When a free-standing (100) slab of polar orthorhombic (Pca21) ZrO2 with 6 cation layers (polar axis c, 1×2 cell, bare, doped with 1 Y for Zr and 1 interstitial H per 51 Å² cell, dopants in the outermost cation layer) is calculated with one-shot HSE06 on r²SCAN+rVV10 orbitals and geometries (remark: the same calculation in r2SCAN+rVV10 missed its lab check; the doped film is only metastable; the doped film is only metastable with the dopants in the middle), the segregation energy relative to the middle of the film (negative = favorable) is -1.607 eV per Y. When an isolated slab with 6 metal-atom layers built from bulk P21/c HfO2 in the (001) orientation (2×1 cell, bare, doped with 1 Y for Hf and 1 interstitial H per 53 Å² cell, dopants in the outermost cation layer) is calculated with LDA on r²SCAN+rVV10 geometries (remark: the same calculation in r2SCAN+rVV10 missed its lab check), the segregation energy relative to the middle of the film (negative = favorable) is -1.876 eV per Y. We ran PBEsol on r²SCAN+rVV10 geometries on a freestanding Hf0.5Zr0.5O2 membrane with (001) faces and 6 cation layers, derived from the antipolar orthorhombic Pbca polymorph (indexed on a 10.0 × 5.2 × 5.1 Å cell, Hf and Zr in alternate planes, bare, doped with 2 Y for Hf and 1 O vacancy per 53 Å² cell, dopants in the second cation layer) (remark: the same calculation in r2SCAN+rVV10 missed its lab check; includes a lasting rearrangement of the host; includes a rearrangement of a face with the dopants in the middle) and found that its segregation energy relative to the middle of the film (negative = favorable) is -0.542 eV per Y. We ran LDA on r²SCAN+rVV10 geometries on a free-standing wurtzite (P6_3mc) AlN(0001) slab with 7 cation layers (2×2 cell, with 3 × (OH⁻ added on the positive face and H⁺ added on the negative face), doped with 1 Y for Al per 33 Å² cell, dopants in the outermost cation layer at the polarization's positive face) (remark: the same calculation in r2SCAN+rVV10 missed its lab check; includes a lasting rearrangement of the host) and found that its segregation energy relative to the middle of the film (negative = favorable) is -3.305 eV per Y.